With r2SCAN meta-GGA, we obtain for one additional Cl atom incorporated in an amorphous Ta₇₅Si₂₅ matrix (one supercell, lowest-energy site, neighbors Ta 2.39, Ta 2.44, Ta 2.51, Ta 2.51, Ta 2.60, Ta 2.80 Å, no zero-point energy) (remark: not checked against measurements; a most stable site has a host atom moved to another place, and a lower one may have been missed; a learned potential made the glass) a lowest site solution energy per atom referenced to gaseous Cl₂ of 0.97 eV.
With r2SCAN meta-GGA, we obtain for one additional Cl atom incorporated in an amorphous Ta₅₀N₃₂O₁₈ matrix (avg. over cells, w/o ZPE) (remark: not checked against measurements; a cell of the glass isn't fully settled; a most stable site has a host atom moved to another place, and a lower one may have been missed; a learned potential made the glass) a lowest site solution energy per atom referenced to gaseous Cl₂ of -1.83 eV.
Calculations on one additional C atom incorporated in an amorphous Ti₃₅Si₂₂N₄₃ matrix (one supercell, lowest-energy site, neighbors Ti 2.04, Ti 2.11, Ti 2.11, Ti 2.12, Ti 2.15, Ti 2.18 Å, no zero-point energy) with PBEsol on rescaled r2SCAN geometries (remark: not checked against measurements; a site's energy may be too low, if the glass itself settled; a most stable site has a host atom moved to another place, and a lower one may have been missed; a learned potential made the glass) yield a solution energy per atom at the lowest-energy site, referenced to diamond of -0.55 eV.
With RPBE on rescaled r2SCAN geometries, we obtain for one additional O atom incorporated in an amorphous NbN matrix (most favorable site in a single supercell, 2.09, 2.15, 2.25 and 2.39 Å from nearby Nb atoms, zero-point energy not included) (remark: not checked against measurements; a most stable site has a host atom moved to another place, and a lower one may have been missed; a learned potential made the glass) an energy change per atom on dissolving from triplet O₂ gas into the most stable site of -3.27 eV.
With RPBE on rescaled r2SCAN geometries, we obtain for one additional N atom incorporated in an amorphous Ta₅₀Si₂₀N₃₀ matrix (in one cell, at the most stable site, with nearby atoms Si 1.72, Ta 2.03, Ta 2.15, Ta 2.16 Å away, without zero-point energy) (remark: not checked against measurements; a learned potential made the glass) a lowest site solution energy per atom referenced to gaseous N₂ of -0.60 eV.